According to RPBE//rev-vdW-DF2, the reaction CF4* → CF3* + F* on Ru(0001) has an activation energy from the adsorbed reactant of 1.77 eV and a transition-state energy referenced to the vapor-phase reactant of 1.85 eV.